According to HSE, Li2BeSiO4 [C2221] has a computed min. direct gap of 7.73 eV.
At the HSE06+D3 level, MgGa2SiN4 [Pmn21] shows a computed min. direct gap of 4.74 eV, a bandgap calculated with spin–orbit coupling (SOC) of 4.67 eV, a crystallographic density D_x of 4.81 g cm⁻³ and a formation energy ΔE_cp relative to the most competing phases of 5 meV atom⁻¹.
According to HSE, Bi2InO4F [C2/m] has a computed min. direct gap of 3.44 eV.
At the HSE level, B1 PbSe shows a computed min. direct gap of 0.78 eV, a bandgap calculated with spin–orbit coupling (SOC) of 0.21 eV, a crystallographic density D_x of 8.09 g cm⁻³ and a formation energy ΔE_cp relative to the most competing phases of -337 meV atom⁻¹. In the lab, it shows a smallest direct gap of 0.29 eV (rocksalt, 300 K), a band gap of 0.26 eV (NaCl type, at L) and a density of 8.27 g/cm³ (theoretical (fully dense) density).